Simulation summary

Calculations on Ta2WFe intermetallic in No. 225 with r²SCAN yield a share of sunlight that a flat surface absorbs of 38 %, a transmittance of daylight through a film 10 nm thick of 11 %, a plasmonic quality −ε1/ε2 at 633 nm of 0.00, a reflectance at 633 nm of 62 %, a mean ε2 of the transitions between bands from 800 to 2500 nm of 48.0 and a mean absorption of a small sphere in water from 700 to 1350 nm of 3.2 μm² per μm³.